Simulation summary

With PBEsol on HSE06 geometries, we obtain for the Mg_B–Mg_B pair in c-boron nitride (Q = 0, S = 1, pseudo-C2v symmetry) (remark: probably depends on the cell's size; a mean over unlike nuclei or directions) a net unpaired spin on all boron atoms combined of 0.05 electrons, a net unpaired spin on all magnesium atoms combined of 0.05 electrons and a net unpaired spin on all nitrogen atoms combined of 1.89 electrons.